First-principles data

* bilayer of ZrSSe (Se-Zr-S from the bottom) on GaSe midway between AbbA BcA and AbbA CaB stacking, registry given bottom first, anions in caps, strained to a shared lattice constant a: HSE06-D3(BJ) on r²SCAN+rVV10 geometries (remark: not checked against measurements; sensitive to the layer spacing, which this method didn't relax) energy relative to AbbA BcA stacking 29.51 meV per unit cell